Calculated properties

At the r2SCAN+rVV10 level, sodium hexabromoplatinate (space group R-3, rhombohedral) shows a splitting of the top two valence bands of 0.02 eV.
At the r2SCAN+rVV10 level, Rb2PbCd2Se4 (space group C2/m) shows a splitting of the top two valence bands of 0.78 eV.
According to r2SCAN+rVV10, KAsBr3 (space group C2/m) has a splitting of the top two valence bands of 0.61 eV.
At the r2SCAN+rVV10 level, K2Ag2CaCl6 (space group C2/m, monoclinic) shows a splitting of the top two valence bands of 0.06 eV.
At the r2SCAN level, Cs3Rb3Zn2O5 (space group Cm, monoclinic) shows a splitting of the top two valence bands of 0.00 eV.
At the r2SCAN level, Co3IrSb12 (space group R-3, rhombohedral) shows a splitting of the top two valence bands of 0.76 eV.
According to r2SCAN, Na4Y3ScO8 (space group R-3m, rhombohedral) has a splitting of the top two valence bands of 0.00 eV.
According to r2SCAN, BaSr4Ti5O15 (space group P4/mmm, tetragonal) has a splitting of the top two valence bands of 0.00 eV.
At the r2SCAN+rVV10 level, CH8AsN3O4 (space group P21/c) shows a splitting of the top two valence bands of 0.00 eV.
At the r2SCAN level, YTiBO5 (space group C2/c, monoclinic) shows a splitting of the top two valence bands of 0.01 eV.
At the r2SCAN level, Ca5Sn2N6 (space group C2/m, monoclinic) shows a splitting of the top two valence bands of 0.03 eV.
According to r2SCAN, Hg(HF2)2 (space group Fddd, orthorhombic) has a splitting of the top two valence bands of 0.00 eV.
According to r2SCAN, SrP7 (space group P21/c) has a splitting of the top two valence bands of 0.00 eV.
At the r2SCAN level, PbTi4(PO4)6 (space group R-3, rhombohedral) shows a splitting of the top two valence bands of 0.00 eV.
At the r2SCAN+rVV10 level, C6H8AgIN2 (space group P-1) shows a splitting of the top two valence bands of 0.20 eV.
At the r2SCAN level, CoPSe (space group P21/c) shows a splitting of the top two valence bands of 0.83 eV.